Calculated properties

When alpha-MoSi2 (space group I4/mmm) is calculated with PBE, the density of states N(E) averaged over approximately E_F ± 0.2 eV is 0.086 states/eV per atom.
When a sheet of B2CTe (space group P3m1) (2 layers) is calculated with r²SCAN (remark: doubtful: differences from other cells or methods may come from unequal k-meshes, smearings or other settings), the density of states N(E) averaged over approximately E_F ± 0.2 eV is 0.239 states/eV per atom.